[r2SCAN] La2Ni3SnGe4 in P-4m2: mean atomic volume = 18.5 Å³/atom
[r2SCAN+U+rVV10] Fe1 O15 P5 in P2_1/m: mean atomic volume = 13.9 Å³/atom
[r2SCAN] Al2 Cu1 Ni4 in P2_1/m: D(EF) = 0.54 per eV per atom
[r2SCAN + SOC] Br1 F1 in P2_12_12_1: spin-splitting energy ΔE (VB) = 29 meV, linear-in-k valence-band spin-splitting parameter = 0.24 eV Å, conduction-electron spin splitting = 30 meV
[r2SCAN+U] V2O3F in Cmcm: shear modulus = 60.7 GPa, Young's modulus = 159 GPa, Poisson's coefficient ν = 0.31, density = 4.32 g/cc, modulus of hydrostatic compression = 114 GPa, universal elastic anisotropy index = 3.3 [experimental value: V2O3F (rutile, P42/mnm): density 4.57 g/cm³ (X-ray density, X-ray cell)]
[r2SCAN+rVV10 shifted to the HSE06 gap] Cl2 I2 K6 O1 in C2/m: threshold energy for direct absorption of 1 per micrometer = 3.13 eV, calculated optical absorption onset relative to Eg = 0.12 eV, threshold energy for direct absorption of 10 per micrometer = 4.93 eV, direct-transition absorption coefficient α(589 nm) = 0.00 per μm, maximum theoretical PV efficiency for a 0.5-micrometer-thick absorber (direct absorption only) = 3.0 %
[r2SCAN] Ca1 H4 N12 P6 in Cmce: hole effective mass along the c axis = 1.4 m_e, b-axis hole effective mass = 2.1 m_e, a-axis hole effective mass = 6.4 m_e
[r2SCAN shifted to the HSE06 gap] Bi1 Ca1 F6 Na1 in P3: threshold energy for direct absorption of 1 per micrometer = 6.98 eV, calculated optical absorption onset relative to Eg = 0.47 eV, threshold energy for direct absorption of 10 per micrometer = 7.01 eV, direct-transition absorption coefficient α(589 nm) = 0.00 per μm, maximum theoretical PV efficiency for a 0.5-micrometer-thick absorber (direct absorption only) = 0.0 %